## monoclinic Li3Na2O5Sb in Cm, monoclinic
r2SCAN50 results
remark: doubtful: it includes the strain energy of another functional's geometry
formation energy referenced to the C2/m phases of Li5SbO5 and Na5SbO5: 64.79 meV/atom